With DFT (r2SCAN), we obtain for grain-boundary S in bcc Mo, S3 (111)[1-10] symmetric tilt boundary (one solute atom per 0.69 nm²) (remark: this method missed its lab check) a solute binding energy at the most stable site relative to a substitutional site in bulk Mo, negative if bound of -2.29 eV.